Computed values

bare Co(0001), W atom (in Cl4W; bonded to 4 Cl, and to 4 Co of the surface) of the adsorbed product of the step WCl5 → WCl4* + Cl*, coverage 1.19 per nm²; r²SCAN+rVV10 (remark: the program warned about the relaxation's electronic state; the product may have lower forms); length of the shortest tungsten–chlorine bond 2.29 Å; distance from W to its farthest bonded Cl neighbor 2.42 Å; shortest W–Co_surf bond distance 2.26 Å; maximum W–Co bond distance to the substrate 3.01 Å; height along the surface normal, measured from the adsorbate-free slab's topmost heavy atom 2.1 Å